Computed values

We ran Boltzmann equation in r2SCAN on LaPtSb (lanthanum platinum antimonide) in F$\bar{4}$3m, No. 216 (temperature: 300) and found that its mean width of the phonons, as a share of their frequency, at 300 K by the Boltzmann equation in r2SCAN is 11.61 %.